Task: estimate the RPBE//r2SCAN+rVV10 result for the reaction SiH3CH3(g) → SiH3* + CH3* (dissociative adsorption) at neighbouring atoms of two dimers in one row (bare Si and bare Si) on otherwise H-saturated Si(001)(2×1) (2.36 nm² surface cell) (remark: not checked against measurements).
Answer: adsorption energy prior to reaction, negative for binding 0.09 eV and energy of reaction, from isolated reactants to product -1.97 eV

Task: estimate the rev-vdW-DF2//r2SCAN+rVV10 result for the reaction N-H* + SiMe3(NEt2) → N-SiMe3* + HNEt2 (first ligand exchange) on β-Si3N4(0001) with 6.0 NH2 and 6.0 NH per nm² (1.50 nm² cell) (remark: not checked against measurements).
Answer: adsorption energy prior to reaction, negative for binding -0.54 eV and overall reaction energy, from separated reactants to separated products -0.37 eV

Q: What does r2SCAN+rVV10 give for the reaction Si2H6(g) → Si2H5* + H* (dissociative adsorption) at the two atoms of one dimer (bare Si and bare Si) on clean Si₀.₂₅Ge₀.₇₅(001) surface with (2×1) periodicity (2.51 nm² surface cell) (remark: not checked against measurements; one random arrangement of the alloy)?
A: The adsorption energy prior to reaction, negative for binding is -0.51 eV and the energy of reaction, from isolated reactants to product is -2.47 eV.

Task: estimate the rev-vdW-DF2//r2SCAN+rVV10 result for the reaction O-Sn(NMe2)3* + H → O-Sn(NMe2)2(NMeCH2)* + H2 (hydrogen abstraction by a radical; following O-H* + Sn(NMe2)4 → O-Sn(NMe2)3* + HNMe2; the grafted Sn is bonded to one O of the surface) on α-cristobalite SiO₂(101) with single silanols (one OH per surface Si) at 4.9 per nm² (1.63 nm² surface cell) (remark: not checked against measurements).
Answer: adsorption energy prior to reaction, negative for binding -0.18 eV, overall reaction energy, from separated reactants to separated products -0.76 eV, energy of reaction from isolated reactants to adsorbed products, before any product desorbs -0.79 eV and desorption energy of the gaseous product 0.03 eV

Q: What does ωB97M-V//r2SCAN+rVV10 with a CCSD(T) cluster correction give for the reaction SiH4(g) + Cl* → H* + SiH3Cl(g) (exchange with a surface group; the two bonds swap partners) at a surface Ge atom next to Si on Cl-covered Si(001)-2×1 (2.36 nm² surface cell) (remark: not checked against measurements)?
A: The adsorption energy prior to reaction, negative for binding is -0.16 eV.

Q: What does RPBE//r2SCAN+rVV10 give for the etch step CH3Cl(g) → CH3 (on 1 O) + Cl (on 1 Hf) (CH3Cl breaking its C-Cl bond) on clean (-111) facet of m-HfO₂ (1.31 nm² surface cell) (remark: not checked against measurements)?
A: The pre-reaction adsorption energy, negative for a bound state is 0.10 eV and the reaction energy referenced to the separated reactants is -0.72 eV.

Task: estimate the rev-vdW-DF2//r2SCAN+rVV10 result for the reaction O-H* + Zr(NMe2)4 → O-Zr(NMe2)3* + HNMe2 (first ligand exchange) on hydroxylated monoclinic ZrO2(-111), with 4.5 bridging OH per nm² (1.33 nm² cell) (remark: not checked against measurements).
Answer: adsorption energy prior to reaction, negative for binding -2.44 eV, overall reaction energy, from separated reactants to separated products -2.20 eV, reaction energy for the lowest-energy site found, between separated reactants and separated products -2.76 eV, energy of reaction from isolated reactants to adsorbed products, before any product desorbs -2.79 eV and desorption energy of the gaseous product 0.59 eV

Task: estimate the rev-vdW-DF2//r2SCAN+rVV10 result for the etch step CH3F(g) → CH3 (on 1 O) + F (on 1 Ti) (CH3F breaking its C-F bond) on anatase TiO₂(001) without adsorbates (1.28 nm² surface cell) (remark: not checked against measurements).
Answer: pre-reaction adsorption energy, negative for a bound state -0.55 eV and reaction energy referenced to the separated reactants -2.34 eV

Q: What does rev-vdW-DF2//r2SCAN+rVV10 give for the reaction C3H8(g) → CH(CH3)2* + H* (dissociative adsorption; CH(CH3)2 goes to the Si atom and H to the C atom) at two bonded surface atoms (bare Si and bare C) on otherwise H-passivated 4H-SiC(11-20) (1.07 nm² surface cell) (remark: not checked against measurements)?
A: The adsorption energy prior to reaction, negative for binding is -0.40 eV and the energy of reaction, from isolated reactants to product is -2.24 eV.